| Compound | Space group | System | Method | Remark | Result |
|---|---|---|---|---|---|
| fcc nickel | - | diffusion of Ni-site Al via Ni vacancies, path: the lowest for long-range travel | RPBE | a rival form or path lies close; this method missed its lab check | lowest principal value of the saddle's elastic dipole less the ground state's orientation average (positive if it expands the crystal) -1.0 eV; middle principal value of the saddle's elastic dipole less the ground state's orientation average (positive if it expands the crystal) -0.1 eV; highest principal value of the saddle's elastic dipole less the ground state's orientation average (positive if it expands the crystal) 7.4 eV |
| 2H-aluminium nitride | - | N_Al center, charge -2, spin 1, about Cs symmetry, nucleus: Al with 4 N at 1.81 to 1.96 Å, 2.41 Å from the atom with the most spin | HSE06 hybrid DFT | - | quadrupole coupling eQVzz/h of ²⁷Al -10.6 MHz; field-gradient asymmetry η 0.47; net spin on the atom (in its Voronoi cell) 0.015 electrons; net s spin on the atom (in its PAW sphere) -0.001 electrons; net p spin on the atom (in its PAW sphere) 0.002 electrons; net d spin on the atom (in its PAW sphere) 0.004 electrons |
| surface reaction cyclo[CCHCHCHCHCH](ads) → cyclo[CCCHCHCHCH](ads) + H(ads) on Ru(10-11) | - | - | rev-vdW-DF2 | - | C-H distance in the transition state (breaking bond) 1.63 Å; magnitude of the transition state's imaginary frequency (rigid slab) 858 cm-1; net Bader charge on the adsorbate in the transition state -0.76 e; zero-point correction to the forward barrier -0.13 eV |
| α-cristobalite SiO₂(101) with single silanols (one OH per surface Si) at 4.9 per nm² | - | reaction O-Hf(NEt2)3* + H2O + H2O → O-Hf(NEt2)2(OH)* + HNEt2 + H2O (co-reactant's ligand exchange; following O-H* + Hf(NEt2)4 → O-Hf(NEt2)3* + HNEt2; the grafted Hf is bonded to one O and one OH of the surface), periodic surface cell, 1.63 nm² | r2SCAN+rVV10 | - | zero-point correction to the activation barrier (from the adsorbed state) -0.08 eV; zero-point correction to the transition-state energy (relative to the separated reactants) 0.13 eV; zero-point correction to the co-adsorption energy of both molecules before reaction 0.21 eV |
| reaction MoF₅(g) + SiH₄(g) → Mo(SiH₃)F₄(g) + HF(g) | - | - | r2SCAN-D4//ωB97X-D3(BJ) | not checked against measurements | reaction enthalpy at 298 K 80.8 kJ/mol |
| amorphous In-Ga-Zn oxide (In:Ga:Zn = 1:3:2) | - | defect-free, quenched sample 1 | r2SCAN ΔSCF | such values missed their lab check; a learned potential made the glass | change in the mean binding-energy difference O 1s less In 3d (relative to crystalline In2O3) 0.17 eV; change in the mean binding-energy difference O 1s less Ga 2p (relative to crystalline β-Ga2O3) -0.27 eV; change in the mean binding-energy difference O 1s less Zn 2p (relative to crystalline ZnO) -0.22 eV |
| antiparallel ZrSe₂/GaSe heterobilayer with AbbA CbA stacking (ZrSe₂ on top) | - | bottom-up stacking notation, uppercase anions, strained into a commensurate 1×1 cell | DFT-LDA | not checked against measurements | valence band maximum relative to the vacuum above -5.703 eV; conduction band minimum relative to the vacuum above -5.472 eV |
| beta-Ga2O3 | C2/m | Si on Ga's site next to interstitial O, in its lowest form at each charge | r2SCAN meta-GGA | not checked against measurements | relaxation volume (charge +1, Fermi level at the valence band top) 6.8 Å³; relaxation volume (charge +1, Fermi level at the conduction band bottom) 14.0 Å³; slope of the formation energy with tensile biaxial strain in the (001) plane (charge +1, Fermi level at the valence band top) 24 meV/%; slope of the formation energy with tensile strain under uniaxial stress along [100] (charge +1, Fermi level at the valence band top) 4 meV/% |